Simulation summary

tetragonal HfO₂ (P42/nmc) whose cation sites are 12.5% Y and 6.25% Ce and whose O sites are 3.12% vacant for charge compensation, stress-free, one quasi-random Hf26Y4Ce2O62 cell; HSE06 (remark: not checked against measurements; the tetragonal cell is distorted, and is tetragonal only on average); ⟨ε∞⟩ 4.39
Ti-substituted HfO₂ with the tetragonal P42/nmc structure and an Ti cation fraction of 6.25%, stress-free, one quasi-random Hf30Ti2O64 cell; r2SCAN (remark: not checked against measurements; the tetragonal cell is distorted, and is tetragonal only on average; the cell is held, and may deform if free); ⟨ε∞⟩ 4.79
HfO₂ in the polar orthorhombic Pca2_1 structure with La replacing 6.25% and Gd replacing 6.25% of the cations, charge-balanced by vacancies on 3.12% of the O sites, stress-free, one quasi-random Hf28La2Gd2O62 cell; HSE06 (remark: not checked against measurements; the polar phase is strongly distorted); ⟨ε∞⟩ 4.33
monoclinic (P21/c) HfO2 with Al on 12.5% of the cation sites and compensating vacancies on 3.12% of the O sites, with the dopants filling adjacent cation planes in turn, normal to the polar phase's a axis, stress-free, Hf28Al4O62 cell; PBEsol (remark: not checked against measurements); ⟨ε∞⟩ 4.74